DFT results

The complex formed by an interstitial H atom and a substitutional Y impurity at the Al site in wurtzite AlN (space group P6_3mc, hexagonal) (charge -1, Cs symmetry) was studied in RPBE at r2SCAN's lattice, where its average distance between the defect H atom and 2 neighboring Al atoms equals 1.781 Å.